Crystal; Symmetry; Method; Isotropic shear modulus μ (Hill approximation) [GPa]; Polycrystalline Young's modulus (Hill) [GPa]; Elastic modulus C11 [GPa]; Elastic modulus C12 [GPa]; Elastic modulus C13 [GPa]; Elastic modulus C33 [GPa]
Pt9AuSn2; P4/mmm, tetragonal; PET-OMat-S (machine-learned potential); 39.86; 112.0; 226.3; 182.0; 178.3; 232.8